DFT results

r²SCAN+rVV10 predicts that an antiparallel bilayer of GaSe-type AlS on GaS in AbbA CbbC stacking (stacking notation starts at the bottom, capitals mark anions, common in-plane lattice imposed on the layers) (remark: not checked against measurements) has a relative energy with respect to AbbA BaaB stacking of 3.75 meV per unit cell, a vertical separation between the closest atomic planes of neighboring layers of 3.232 angstrom, an electrostatic potential difference (vacuum above minus vacuum below) of 38.8 mV, an interlayer shear mode frequency in the rigid-layer approximation of 17.3 1/cm, a LB mode frequency (rigid-layer approximation) of 33.0 1/cm and an interlayer electron transfer (bottom to top) of -0.96 ×10¹² cm⁻².